Simulation summary

When TiPdSi (P21/m) is calculated with r2SCAN, the number of 3d electrons per titanium atom in filled states is 2.9, the centre of gravity of the occupied Ti 3d states with respect to the Fermi energy is -1.98 eV, the number of 4d electrons per palladium atom in filled states is 9.2, the centre of gravity of the occupied Pd 4d states with respect to the Fermi energy is -4.43 eV, the number of 3p electrons per silicon atom in filled states is 3.1 and the centre of gravity of the occupied Si 3p states with respect to the Fermi energy is -3.68 eV.
When Ga2CuRhLa (P4/nmm, no. 129) is calculated with r2SCAN, the ε″ (interband, 3 eV) is 8.7 and the ε″ (interband, 5 eV) is 6.5.
We ran r2SCAN on Ca2CdOsO6 (R3) and found that its calcium 3d density of states at the Fermi energy per eV per calcium atom is 0.044, its cadmium 4d density of states at the Fermi energy per eV per cadmium atom is 0.022, its osmium 5d density of states at the Fermi energy per eV per osmium atom is 1.42 and its oxygen 2p density of states at the Fermi energy per eV per oxygen atom is 0.25.
We ran r2SCAN on RhCrAlO6 (P4_2nm, no. 102) and found that its average QTAIM charge of Al is 2.59 e, its average QTAIM charge of Cr is 2.14 e, its average QTAIM charge of Rh is 1.78 e and its average QTAIM charge of O is -1.09 e.
When Pd3NiCr (C2/c, no. 15) is calculated with r2SCAN, the distance between the nearest nickel and palladium atoms is 2.64 angstrom and the distance between the nearest chromium and palladium atoms is 2.66 angstrom.
When Ni9LaSi3 (C2/m, no. 12) is calculated with r2SCAN, the reflectance at 450 nm is 52 %, the reflectance at 550 nm is 59 %, the reflectance at 633 nm is 60 % and the reflectance at 650 nm is 61 %.
When Ga12Zn6Mg (R-3, no. 148) is calculated with r2SCAN, the distance between the nearest zinc and gallium atoms is 2.59 angstrom and the distance between the nearest magnesium and gallium atoms is 2.73 angstrom.
We ran r2SCAN on Sn2PdNiHf2 (Pm, no. 6) and found that its V/N is 20 Å³ per atom.